Computed values

* adsorbate-free Mo(110), band of the Mo-F stretch of F bonded to Mo and W (4 modes per cell) at the reacting site after the step WF6 → WF5* + F*, 1.1 nm² surface cell: rev-vdW-DF2 (remark: such values missed their lab check in r2SCAN+rVV10; the product may have lower forms) harmonic wavenumber (intensity-weighted mean) 337 cm-1